DFT results

Task: estimate the optPBE-vdW result for MgCuInTe2S (space group Cm).
Answer: calculated band gap Eg 0.00 eV

Task: estimate the HSE result for 2H-ScCuO2 (space group P63/mmc).
Answer: calculated band gap Eg 3.67 eV
When ScCuO2 (phase not stated) is measured, the optical gap is 3.3 eV.

Q: What does HSEsol+SOC give for NbV3Fe4Sb4 (space group P-43m)?
A: The calculated band gap Eg is 1.23 eV.

Task: estimate the DD-r2SCANH result for In2AlGaSe4 (space group P1).
Answer: calculated band gap Eg 1.73 eV